{"compound": "CdTe5", "space_group": "No. 53", "system": "+1% [010] uniaxial strain", "method": "PBE+D3(BJ)", "electronic density of states near the Fermi level (within about 0.4 eV) [states/eV per atom]": 0.512, "applied uniaxial stress (σ > 0 for tension) [GPa]": 0.715}
{"compound": "In3Al3N4P2", "space_group": "P3m1", "system": "at 6 GPa", "method": "DFT (r2SCAN)", "electronic density of states near the Fermi level (within about 0.4 eV) [states/eV per atom]": 0.066}
{"compound": "Zr4Co7Ge6", "space_group": "Im-3m", "system": "+3.6% biaxial strain in the (111) plane", "method": "DFT-PBE", "electronic density of states near the Fermi level (within about 0.4 eV) [states/eV per atom]": 0.615, "strain energy E_s [meV atom⁻¹]": 37.44, "average in-plane stress (σ_xx + σ_yy)/2 (tensile > 0) [GPa]": 10.66}
{"compound": "Hf2NbO8Zr", "space_group": "No. 25", "method": "DFT (r2SCAN)", "remark": "doubtful", "electronic density of states near the Fermi level (within about 0.4 eV) [states/eV per atom]": 0.254}
{"compound": "TiNbN2", "space_group": "P4/mmm", "method": "DFT (LDA)", "electronic density of states near the Fermi level (within about 0.4 eV) [states/eV per atom]": 0.453}
{"compound": "CoFe5Se6", "space_group": "No. 164", "method": "DFT (r2SCAN)", "remark": "doubtful: the cells may be in different spin or electronic states, so their differences needn't come from the stated change", "electronic density of states near the Fermi level (within about 0.4 eV) [states/eV per atom]": 1.013, "spin polarisation near the Fermi level [%]": -41.50, "max. atomic spin moment m_s [μ_B]": 2.985}
{"compound": "Ga2InB3P6", "space_group": "P3m1", "method": "WC", "electronic density of states near the Fermi level (within about 0.4 eV) [states/eV per atom]": 0.279}
{"compound": "FeN", "space_group": "I4/mmm", "method": "revPBE", "electronic density of states near the Fermi level (within about 0.4 eV) [states/eV per atom]": 1.091, "max. atomic spin moment m_s [μ_B]": 2.055}
{"compound": "BiC2Ta", "space_group": "No. 156", "method": "PBE+D3(BJ)", "electronic density of states near the Fermi level (within about 0.4 eV) [states/eV per atom]": 0.334}
{"compound": "C6MoNb3Ta2", "space_group": "No. 156", "system": "-2% equibiaxial strain in (11-20)", "method": "PW91", "electronic density of states near the Fermi level (within about 0.4 eV) [states/eV per atom]": 0.364}
{"compound": "Co6Ge6Zr", "space_group": "No. 191", "method": "DFT (LDA)", "electronic density of states near the Fermi level (within about 0.4 eV) [states/eV per atom]": 0.733}
{"compound": "Hf6N8TaZr", "space_group": "No. 42", "method": "DFT-PBEsol", "electronic density of states near the Fermi level (within about 0.4 eV) [states/eV per atom]": 0.263}